First-principles data

At the HSE06+D3 level, C$_{2}$H$_{7}$ClN$_{4}$O$_{4}$Te in P$\bar{1}$ shows a calculated smallest direct gap of 3.358 eV.